Simulation summary

monoclinic HfO2, Sr-Ba pair (Sr_Hf–Ba_Hf), charge -2, on the O site with 3 Hf at 2.04 to 2.14 Å, atom: Ba with 8 O at 2.35 to 3.29 Å, part of the defect | r²SCAN | ground-state partial charge on barium from Bader analysis: 1.57 e
Na2Si2O5 with an amorphous structure, one triplet O2 molecule, at one cell's bottleneck, in a ring of 1 Na, 5 Si and 6 O atoms, centred 1.99 Å from the nearest atom of the undisturbed glass, closest contact O to Na 2.40 Å | r2SCAN+rVV10 (remark: a learned potential made the glass; bonds of the glass change; the search can miss sites where the gas takes an electron or reacts) | length of the diffusive jump over the energy barrier: 8.0 Å | max. net displacement of a matrix atom in the diffusion jump: 0.4 Å | energy barrier for that single jump from its higher-energy side at coarser settings: 1.11 eV | activation energy for that single hop out of the deeper well (coarser computational settings): 1.14 eV
SiI4* dissociation to SiI3* and I* on NiSi(010) with mixed Ni/Si termination (indexed with b < a < c) | rev-vdW-DF2 (remark: it probably has a faster way to split; an earlier saddle may be higher; a reactant or product has no intact minimum) | breaking Si-I bond distance at the TS: 3.58 Å | magnitude of the imaginary frequency at the transition state in the rigid-slab approximation: 36 cm-1 | net Bader charge of the adsorbate at the transition state: -0.80 e
baddeleyite (ZrO2), F-La pair (F_i–La_Zr), in its lowest form at each charge | HSE (remark: not checked against measurements) | minimum eigenvalue of the elastic dipole tensor P(q = -2), electron chemical potential at the VBM (positive for a defect that expands the host): 14.6 eV | middle eigenvalue of the elastic dipole tensor, charge state -2, EF at the valence band maximum (positive for lattice expansion): 19.2 eV | highest elastic dipole principal value for the defect with charge -2, Fermi level at the top of the valence band (expansion positive): 26.7 eV
SiCl2N(CH3)2* → N(CH3)2* + SiCl2* on Si-terminated Mo5Si3(110) | harmonic transition-state theory on r2SCAN+rVV10//rev-vdW-DF2 (remark: the same calculation in rev-vdW-DF2 missed its lab check on barriers) | log10 kf(200 °C) in s⁻¹: 7.1 | log10 kf(300 °C) in s⁻¹: 8.3 | log10 kf(400 °C) in s⁻¹: 9.2 | common logarithm of the rate constant of the back reaction in s⁻¹ per site, at 300 °C and unit coverages: 2.8
a free-standing (111) film of 6 cation layers cut from monoclinic (P21/c) Hf0.5Zr0.5O2, Hf and Zr in alternate planes, bare, doped with 2 La for Hf and 1 O vacancy per 49 Å² cell, dopants in the outermost cation layer | one-shot HSE06 on r2SCAN+rVV10 orbitals and geometries (remark: not checked against measurements) | solution energy (hexagonal La2O3 consumed, monoclinic HfO2 formed): -0.838 eV per La
amorphous Si3N4 with NH2 and NH surface densities of 4.3 and 4.3 nm⁻², etch step (*N)2(*NH)Si(OH) + H2O(g) → (*N)(*NH)Si(OH)2 + *NH (H2O breaking the Si-N back bond (to *N)), at the Si that starts bonded to O at 1.64, N at 1.71, N at 1.79 and N at 1.86 Å, whose 1.86 Å bond breaks, 1.16 nm² cell | transition-state theory on HSE06-D3(BJ)//r2SCAN+rVV10 (remark: r2SCAN+rVV10 missed its lab check on barriers; a higher saddle may lie on the way; its edge-sharing tetrahedra may be unusually reactive; one patch of a glass that a learned potential made; one site of one small amorphous model; the surface is metastable, as it has a lower form) | base-10 logarithm of the reaction rate in s⁻¹ per unoccupied site, starting from the gaseous reactant at 1 Torr and 250 °C: -7.7 | base-10 logarithm of the reaction rate in s⁻¹ per unoccupied site, starting from the gaseous reactant at 1 Torr and 600 °C: -3.8 | log10 of the rate constant in s⁻¹ for reaction from the adsorbed state at 25 °C: -15.8 | log10 of the rate constant in s⁻¹ for reaction from the adsorbed state at 250 °C: -3.9 | log10 of the rate constant in s⁻¹ for reaction from the adsorbed state at 600 °C: 2.4
NiCp2 adsorbed on Ir(111), with a quarter layer of O in fcc hollows (2×2), coverage 0.98 per nm², intact | rev-vdW-DF2 (remark: partly dissociated, with a bond stretched by over 18%) | d_min(Ni_ads-Ir_surf): 2.49 Å
Ge–Si bond cleavage in Ge(OH)3-SiH3 (SiGe cluster model) by HF2⁻ and NH4⁺ in aqueous solution, 3 further explicit waters, etchant at 1 mol/L, its parts already together, associative path | ωB97M-V/SMD//B3LYP-D4 (remark: this method missed its lab check; ωB97M-V's barriers for Ge and SiGe are far above those from measured etch rates) | effective activation Gibbs energy at 25 °C (maximum rise above the lowest preceding minimum, reactants included): 162.2 kJ mol⁻¹ | common logarithm of the transition-state theory (TST) rate per bond per second with 1 molar pre-associated etchant at 25 °C: -15.6
parallel-stacked bilayer BN sliding from the Ab Bc to the Ab Ca configuration, under a vertical pressure of 2 GPa, sites lettered from the bottom, anions in capitals | optB86b-vdW (remark: not checked against measurements; this method probably binds layers somewhat too strongly) | interlayer sliding barrier: 6.92 meV per unit cell | energy barrier per unit area for interlayer sliding: 1.268 meV Å⁻²
ordered Hf0.5Zr0.5O2 (Pc), vacancy-W pair (Va_O–W_Hf), polar orthorhombic phase, Hf and Zr in alternate (001) planes, charge 0, spin 1, on the O site with 2 Hf and 2 Zr at a mean 2.19 Å, about C1 symmetry, nucleus: Zr with 6 O at 2.04 to 2.36 Å, 3.3 Å from the atom with the most spin | PBEsol on HSE06 geometries (remark: hardly checked against measurements for such a metal; the isotropic part lacks core polarization) | ⁹¹Zr anisotropic hyperfine coupling constant b (A∥ = a + 2b): 0.64 MHz
SiO2 on strained Si0.75Ge0.25(110) lattice-matched in plane to Si, Si atom (bonded to 1 O at 1.64 Å, 1 N at 1.82 Å and 2 Si at 2.43 to 2.47 Å; bonded to the added N; 0.8 Å into the Si0.75Ge0.25 from the interface) at a Si dangling bond (backed by three Si, a centre of the Pb family) with N in place of the Si (charge 0; 1.2 Å into the Si0.75Ge0.25 from the interface) in a stack | PBEsol ΔSCF on HSE06 geometries (remark: atoms' shifts narrowly missed their lab check; one small model of the interface; the frozen core made Si's shifts 12% too large in test molecules) | defect-induced shift in the Si 2p binding energy of the same atom: 0.93 eV | Si 2p binding-energy shift excluding final-state screening, vs. the same atom with no defect: 0.82 eV | Si 2p ΔBE, final-state part (with defect minus without, same atom): 0.11 eV
amorphous In-Ga-Zn-O (In:Ga:Zn = 1:4:1), O atom (bonded to 1 In and 3 Ga; 3.72 Å from the defect) at interstitial H (charge -1; as a hydroxyl; nearest metals Ga at 2.5 Å, Ga at 2.5 Å, Ga at 2.7 Å, Ga at 2.9 Å and Zn at 2.9 Å) | LAK on r2SCAN geometries (remark: such values missed their lab check; a learned potential made the glass; metals trap two of the electrons, and in HSE06 such forms are almost never as stable as charge +1; includes a lasting rearrangement of the glass) | ¹⁷O quadrupolar coupling constant C_Q: 1.77 MHz
amorphous SiO2 capacitor with Mo(110) electrodes and 1.8 excess O atoms per nm², Mo atom (bonded to 1 F at 2.14 Å and 9 Mo at 2.64 to 3.15 Å; bonded to the added F; in the electrode's outer plane) at interstitial F (1.7 Å into the amorphous SiO2 from the electrode's outer plane) in a stack | PBEsol ΔSCF on r2SCAN geometries (remark: atoms' shifts narrowly missed their lab check; one small model of the interface; the stack has a lower, rebuilt form) | defect-induced shift in the Mo 3d binding energy of the same atom: 0.25 eV | Mo 3d binding-energy shift excluding final-state screening, vs. the same atom with no defect: 0.28 eV | Mo 3d ΔBE, final-state part (with defect minus without, same atom): -0.03 eV
decomposition of adsorbed Mo(CH3)F5 to adsorbed MoF5 and adsorbed CH3 on the Mo(111) surface | r2SCAN+rVV10//rev-vdW-DF2 (remark: this method puts whole depositions too far uphill) | reaction energy with each species adsorbed separately: -1.02 eV
a-SiO2, surface OH number density = 4.1 per nm², etch step (*O)2Si(OH)2 + H2O(g) → (*O)Si(OH)3 + *OH (H2O breaking the Si-O back bond), at a site where one Si atom starts bonded to O at 1.60, O at 1.63, O at 1.64, O at 1.64 Å, 1.45 nm² cell | r2SCAN+rVV10 (remark: one patch of a glass that a learned potential made; one site of one small amorphous model; the surface is metastable, as it has a lower form) | ZPE(product) − ZPE(separated reactants): 0.08 eV